Computed values

crystal; space group; system; method; theoretical bandgap [eV]
tetragonal Ta5Pd; P4/mmm; (110) face, 7.0 Å thick film; DFT (PBEsol); 0.00
monoclinic ordered RbCl0.8I0.2; C2/m; (100) face, 20.5 Å thick film; DFT (r2SCAN); 3.92
orthorhombic DyNiIn2; Cmcm; (001) face, 3.7 Å thick film; DFT (r2SCAN); 0.00
monoclinic ordered PbS0.5Te0.5; C2/m; -; HISS; 1.18
CaLa2Te3; -; (10-10) thin film, around 12 Å thick, {211} surface in the parent cubic setting, substitutional Lu on the outermost La sites; HISS; 0.00
MgCd4S5; I-4m2; (100) surface, 4.1 Å film; hybrid DFT (HSE06); 3.21
YNi2Al2; I4/mmm; (100) surface, 7.9 Å film; HSE12s+SOC; 0.00
Mg3Zn5CdSe9; P31m; -; HSE06@PBE; 2.37
monoclinic ordered LiBr0.5I0.5; Cm; (010) face, 4.3 Å thick film; hybrid DFT (HSE06); 5.84
Zr2ZnN; R-3m; (11-20) surface, 8.1 Å film; hybrid DFT (HSE06); 0.00
GeSi3; I-42d; (110) surface, 3.9 Å film, hydrogen-capped; TASK; 2.78
tetragonal BaAl2Te4; P4/nbm; (100) face, 4.2 Å thick film; DFT (r2SCAN); 2.44
cubic AgS2; Pa-3; (001) face, 15.3 Å thick film; DFT (PBEsol); 0.00
tetragonal HfTiIrAl8; I4/mmm; -; PBEsol+DMFT; 0.00
rhombohedral ordered HfAs0.5P0.5; R-3m; -; DFT (LDA); 0.00
LaCoSb2; P4/nmm; (101) surface, 4.0 Å film; hybrid DFT (HSE06); 0.00
BaHBrCl; Pm; -; hybrid DFT (HSE06); 6.23
Ga4NAs2Sb; Fmm2; -; HSEsol; 0.96
rhombohedral Y4RuCu2Zn; R-3m; -; vdW-DF2; 0.00
trigonal Ta2Nb2CN; P3m1; (11-20) face, 4.7 Å thick film; hybrid DFT (HSE06); 0.00
Ti2CF2; P-3m1; sheet, 2 layers; PBEsol+DMFT; 0.00
orthorhombic CsNaPtAs2; Cmcm; (100) face, 13.6 Å thick film; rMS-RPBEl; 0.64
orthorhombic Sc3As2S; Immm; -; hybrid DFT (HSE06); 0.00
In2BiSe2S2; Imma; -; DFT (r2SCAN); 0.00